Computed values

[HSE06 ΔSCF on r2SCAN+rVV10 geometries] bare (0001) surface of α-Al2O3, surface Al atom (bonded to 3 O, and to I of the adsorbate; 0.5 Å above the adsorbate-free surface's top heavy atom) beside reacted HI (split into I (on Al) and H (on O)), coverage 0.73 × 10¹⁴ cm⁻² (remark: its lab check passed, but had no case like this; its calibration, in a metal, may not carry over; other products may be lower): BE(Al 2p3/2) relative to E_vac of the surface prior to adsorption (single-line experimental calibration) = 78.55 eV